## amorphous InGaO_x (In/Ga = 3/1), O atom (bonded to 3 In; 3.21 Å from the defect) at interstitial H (charge -1; as a hydroxyl; nearest metals In at 2.6 Å, In at 2.7 Å, In at 2.8 Å, In at 2.9 Å and In at 3.1 Å)
r2SCAN results
remark: not checked against measurements; a learned potential made the glass; it may ionize in a larger cell; metals trap two of the electrons, and in HSE06 such forms are almost never as stable as charge +1; without the cell's charged background, about 0.2 eV higher per unit of positive charge; with the core hole its sign may differ
initial-state O 1s binding-energy shift (relative to its element's mean in the defect-free film): -0.37 eV
initial-state O 1s binding-energy shift (relative to the same atom without the defect): -0.01 eV